DFT results

When the band of the antisymmetric C-H stretch of CH3 bonded to Al (2 modes per cell) at the reacting site after the step AlMe2* → AlMe* + Me* (earlier: AlMe3 monomer dissociates at its bond to Me) on bare amorphous InGaZnO4 (1.2 nm² supercell) is calculated with r2SCAN+rVV10 (remark: such values missed their lab check in r2SCAN+rVV10; one small patch, and a learned potential made the glass; the product may have lower forms), the ω_harm (lowest mode of the band) is 3073 cm-1 and the harmonic vibrational frequency of the band's highest mode is 3094 cm-1. When the reaction chd* → cyclo[CH2CHCHCHCHCH]* + H* on Ru(0001) precovered with 1.3 dmbd per nm² (1.59 nm² cell, chd: 1,3-cyclohexadiene, dmbd: 2,3-dimethylbutadiene) is calculated with harmonic transition-state theory on r2SCAN+rVV10//rev-vdW-DF2 (remark: the same calculation in rev-vdW-DF2 missed its lab check on clean surfaces' barriers; may be too fast, as any rise to the separated fragments isn't counted), the base-10 logarithm of the forward reaction rate constant in s⁻¹ at 200 °C is 13.0, the base-10 logarithm of the forward reaction rate constant in s⁻¹ at 300 °C is 13.1 and the base-10 logarithm of the forward reaction rate constant in s⁻¹ at 400 °C is 13.1. We ran harmonic transition-state theory on optB88-vdW//rev-vdW-DF2 on AlCl3* → AlCl2* + Cl* on the Al-terminated Al3Ta(110) surface with 8.6 CH3O/nm² preadsorbed (1.4 nm² surface supercell) (remark: the same calculation in rev-vdW-DF2 missed its lab check on clean surfaces' barriers; the saddle has no imaginary mode on a rigid slab; the surface itself rearranges; counts from the reactant's rearranged layer; the top may be too high, as its layer is in a higher form than the reactant's; may be too fast, as any rise to the separated fragments isn't counted) and found that its log10(sr) at 300 °C, with sr the reactive sticking coefficient without blocking by the layer is -15.3. We ran optB88-vdW//rev-vdW-DF2 on the reaction Ir(C2H4)2(acac)* → Ir(C2H4)(acac)* + C2H4* on Ir(211) precovered with 7.7 NH per nm² (1.82 nm² cell, acac: acetylacetonate) (remark: the same calculation in rev-vdW-DF2 missed its lab check on clean surfaces' barriers; the barrier may be far too high, as the path may not begin at the reactant's lowest pose) and found that its reaction barrier measured from the adsorbed reactant is 0.65 eV. When an O atom (bonded to 2 In and 2 Zn; 2.90 Å from the defect) at interstitial H (charge +1; as a hydroxyl; nearest metals In at 2.7 Å, In at 2.8 Å, Zn at 2.8 Å, In at 2.9 Å and In at 3.1 Å) in amorphous In-Zn-O with In:Zn = 2:1 is calculated with DFT-r2SCAN (remark: such values missed their lab check; a learned potential made the glass), the ¹⁷O QCC (C_Q) is 2.29 MHz and the ηQ is 0.81. When O on C's site at the quadruple Shockley stacking fault (4,4) on (0001) in SiC [P63mc] (4H polytype, Zhdanov numbers counted towards the Si face, charge 0) is calculated with r2SCAN (VASP), the Bader charge on O at the site closest to the fault plane is -1.7 e, the minimum O–Si separation for the site nearest the fault plane is 1.828 angstrom, the off-center displacement of O at the site closest to the fault plane is 0.33 angstrom, the oxygen Bader net charge away from the fault (bulk-like site) is -1.7 e, the d_min(O–Si) far from the fault is 1.675 angstrom and the off-site shift Δr(O) at a site remote from the fault is 0.71 angstrom. We ran DFT-r2SCAN on Pd at the coincidence interface of Ir(111) with Ti-terminated TiN(111) (one solute atom per 1.02 nm², matched at 16:13 surface cells, rotated by 13.9°, TiN strained by 0.8% and 0.8%) (remark: this method missed its lab check; an idealized interface, with no sites tried inside the TiN; the conductor would break within itself first) and found that its Rice-Wang change in cleavage work per impurity atom (negative when embrittling), impurity left on the Ir side of the cleaved interface is -0.31 eV and its segregation-induced change in ideal work of fracture per unit area, solute ending up on the Ir fracture surface is -0.05 J m⁻². We ran PBE0-D3(BJ)/SMD//B3LYP-D4 on H3PO4-induced splitting of Sn(OH)3-OSn(OH)3 (SnO2 model cluster) at its Sn–O bond under aqueous conditions (without additional explicit water molecules, etchant 1 mol L⁻¹, route in which the metal binds the incoming group first) (remark: this method missed its lab check; includes the metal's uptake of water; the metal may hold too few waters; forms with a further bridge, which can be much lower, were left out) and found that its G(reactant complex) − G(separated reactants) at 25 °C is -20.9 kJ mol⁻¹, its free energy of TS1 (Sn–O formation with H transfer) relative to the isolated reactants at 25 °C is -13.8 kJ mol⁻¹, its ΔG of the first intermediate (bond unbroken, new non-aqua ligand on the metal) vs. separated reactants at 25 °C is -51.3 kJ mol⁻¹, its free energy of the second transition state (Sn–O bond formation and hydrogen transfer) with respect to the isolated reactants at 25 °C is -6.9 kJ mol⁻¹, its Gibbs free energy change at 25 °C from the separated reactants to the second intermediate, with the bond intact and a new non-water ligand on the metal center is -41.5 kJ mol⁻¹ and its ΔG‡ for Sn-O bond cleavage via TS3 measured from the separated reactants at 25 °C is -28.2 kJ mol⁻¹. When the gas-phase ligand exchange PtH(MeCp)(CH3)2 + AlH3 → PtH2(MeCp)(CH3) + AlH2(CH3) is calculated with PW6B95-D3(BJ)//ωB97X-D3(BJ) (remark: not checked against measurements), the ΔHTS (298 K, singlet, step 1 of 2, vs. separated reactants) is 16.9 kJ mol⁻¹. We ran ωB97M-V//r2SCAN+rVV10 on the ligand transfer F* + MoO2Cl2 → Cl* + MoO2FCl, which hands Cl to a top Zn atom (originally bonded to 4 F and 1 O) on fluorinated wurtzite ZnO(10-10) with 11.9 F/nm² (surface unit cell of 1.34 nm²) (remark: r2SCAN+rVV10 missed its lab check on barriers; a lower path may exist; a more strongly bound state lies off this path; includes a rearrangement after desorption; other bonds change too; the surface is metastable, as it has a lower form) and found that its overall barrier height with desorption, max(Ej − Ei) for state j after state i is 0.39 eV. When an O atom (bonded to 3 In and 1 Zn; 3.59 Å from the defect) at an O vacancy (charge +2; the missing O was bonded to 2 In and 2 Zn; nearest metals In at 2.4 Å, In at 2.7 Å, Zn at 2.7 Å, Zn at 2.7 Å and Zn at 2.7 Å) in amorphous In-Zn-O with In:Zn = 1:1 is calculated with DFT-r2SCAN (remark: not checked against measurements; a learned potential made the glass; without the cell's charged background, about 0.2 eV higher per unit of positive charge; with the core hole its sign may differ), the O 1s XPS binding energy shift (initial-state approximation) referenced to the mean of all O sites in the defect-free film is 0.49 eV and the initial-state O 1s core-level shift (CLS) from the same atom's binding energy in the pristine structure is 0.24 eV. When an O atom (bonded to 3 Ga; 3.19 Å from the defect) at an O vacancy holding two H (charge 0; as two H on metals; the missing O was bonded to 3 Ga and 1 Zn; nearest metals Ga at 1.7 Å, Ga at 2.0 Å, Ga at 2.4 Å, Zn at 2.7 Å and Ga at 3.5 Å) in a-In–Ga–Zn–O with cation ratio In:Ga:Zn = 1:4:1 is calculated with LAK on r2SCAN geometries (remark: such values missed their lab check; a learned potential made the glass), the ¹⁷O QCC (C_Q) is 5.56 MHz. We ran r2SCAN+rVV10 on a C atom (bonded to H and 2 C; one of 4 alike) of intact adsorbed MgCp2 on pristine RuAl(110) (surface coverage 1.00 nm⁻²) (remark: partly dissociated, with a bond stretched by over 18%; at best metastable, as a reacted form is lower) and found that its height h above the top non-H atom of the adsorbate-free slab is 3.1 angstrom. When a F–Ba defect pair (F_i–Ba_Hf) in monoclinic hafnia [P21/c] (charge 0, spin 1/2, about C1 symmetry, nucleus: O with 2 Hf at 2.08 to 2.23 Å, 1 O at 2.33 Å and 1 Ba at 2.43 Å, with the most spin) is calculated with DD-PBE0 on HSE06 geometries (remark: a lower, rearranged state exists), the isotropic hyperfine interaction with the oxygen-17 nucleus is -49.2 MHz, the anisotropic part b of the ¹⁷O hyperfine interaction (A∥ = a_iso + 2b) is -111 MHz, the ¹⁷O quadrupole coupling constant is -12.3 MHz and the ∫(ρ↑ − ρ↓) dV over the atom's Voronoi cell is 0.712 electrons. When a single tungsten adatom on Cu(100) whose surface layer is a quarter Ga is calculated with DFT-PBEsol (remark: not checked against measurements; the adatom is metastable, as it's lower once it enters or rearranges the surface; functionals disagree on its spin; the added element's arrangement is assumed), the minimum activation energy for surface diffusion by hopping is 0.925 eV and the Ea (exchange mechanism, adatom with surface atom) is 0.298 eV. When the reaction O-H* + Si2Cl6 → O-Si(SiCl3)Cl2* + HCl (first ligand exchange; SiCl3 = trichlorosilyl) on hydroxylated MgO(111), with 13.1 bridging OH per nm² (0.91 nm² surface cell) is calculated with r2SCAN+rVV10, the d_Si–O (newly formed bond, final state) is 1.58 angstrom.